1. triclinic ordered Hf0.25Ti0.75O2 in #2, Nb_Hf center, growth conditions giving the lowest defect formation energy: r²SCAN with HSE06 band edges (remark: further charges may be stable) formation energy (EF = Eg/2) -1.45 eV
2. CaGeO3 in I41/a, Cr on Ge's site, site 4a at 0 0.25 0.12, in the growth that favours it most: r²SCAN with HSE06 band edges (remark: further charges may be stable) formation energy (EF = Eg/2) 0.45 eV
3. monoclinic ZnTi(BO3)2 in #14, Nb_Ti center, growth conditions giving the lowest defect formation energy: r²SCAN with HSE06 band edges (remark: further charges may be stable) formation energy (EF = Eg/2) -0.85 eV
4. orthorhombic Sr2LaGaO5 in #69, Ga-site vanadium, growth conditions giving the lowest defect formation energy: r²SCAN with HSE06 band edges formation energy (EF = Eg/2) 0.47 eV
5. cubic ordered Cd0.75Zn0.25Se in #215, Mn_Zn center, growth conditions giving the lowest defect formation energy: r²SCAN+rVV10 with HSE06 band edges formation energy (EF = Eg/2) 0.04 eV
6. orthorhombic yttrium orthovanadate (YVO4) in #63, Cl_O center, at (0, 0.26, 0.06), Wyckoff 8f, defect E_form minimized over allowed chemical potentials: r²SCAN with HSE06 band edges (remark: further charges may be stable) formation energy (EF = Eg/2) 0.31 eV
7. orthorhombic Te2SO7 in #31, Sn_Te center, growth conditions giving the lowest defect formation energy: r²SCAN+rVV10 with HSE06 band edges (remark: further charges may be stable) formation energy (EF = Eg/2) 0.76 eV
8. monoclinic Ca4Ta2O9 in #14, Cl_O center, 4e site at (0.17, 0.17, 0.55), most favorable growth conditions for the defect: r²SCAN with HSE06 band edges (remark: further charges may be stable) formation energy (EF = Eg/2) 0.35 eV
9. GaAl3Sb4 in P-43m, interstitial Al, in the growth that favours it most: r²SCAN+rVV10 with HSE06 band edges (remark: further charges may be stable) formation energy (EF = Eg/2) 1.51 eV
10. Ca(OH)Cl in P63mc, O on Cl's site, in the growth that favours it most: r²SCAN with HSE06 band edges formation energy (EF = Eg/2) 0.81 eV
11. CaMgP2O7 in P-1, N on O's site, site 2i at 0.22 0.89 0.02, in the growth that favours it most: r²SCAN with HSE06 band edges formation energy (EF = Eg/2) 1.03 eV
12. monoclinic Ga4TiO8 in #12, Al_Ti center, growth conditions giving the lowest defect formation energy: r²SCAN with HSE06 band edges (remark: further charges may be stable) formation energy (EF = Eg/2) 0.74 eV